r²SCAN gives hexagonal ZrMn6AlSn5 [P-6m2] (remark: doubtful) a bulk modulus K of 72 GPa. PET-OMat-S (machine-learned potential) predicts that HfZrTaNbSn2 [C2] has a bulk modulus K of 127 GPa. r²SCAN predicts that triclinic WMo4Al [P-1] has a bulk modulus K of 243 GPa. MACE-MPA-0 (machine-learned potential) gives tetragonal BaPdInSn2 [I4mm] a bulk modulus K of 47 GPa. PET-OMat-S (machine-learned potential) predicts that BaSrW2O8 [I-4] has a bulk modulus K of 57 GPa. PBEsol gives tetragonal FeNi2 [I41/amd] a bulk modulus K of 220 GPa. PET-OMAD-S (machine-learned potential) predicts that Zr8C5N3 [R-3m] has a bulk modulus K of 226 GPa. PBEsol gives tetragonal Ca2CuSb [I4/mmm] a bulk modulus K of 46 GPa. PET-OMAD-S+D3(BJ) (machine-learned potential) gives wurtzite CdSe [P63mc] a bulk modulus K of 56 GPa. In the lab, it shows a bulk modulus of 54 GPa (polycrystal, 298 K). PBEsol predicts that monoclinic AgGaSTe [Cc] has a bulk modulus K of 58 GPa. HSE06 gives monoclinic MgZn2V2O8 [C2/m] a bulk modulus K of 127 GPa. PBEsol gives rhombohedral Sc2BiSe [R-3m] a bulk modulus K of 76 GPa. HSE06 predicts that Y3Ag2Al7 [R-3m] has a bulk modulus K of 89 GPa. PET-OMat-S (machine-learned potential) gives tetragonal Co2NiAg [I4/mmm] a bulk modulus K of 160 GPa. PET-OMat-S+D3(BJ) (machine-learned potential) gives Hg5SeTe4 [I-4] a bulk modulus K of 40 GPa. PET-OMat-S (machine-learned potential) predicts that Cd2HgZn5S8 [Cm] has a bulk modulus K of 61 GPa.